DFT results

LuMgAlSiO6 [Pc]
functional: r²SCAN
theoretical band gap: 6.75 eV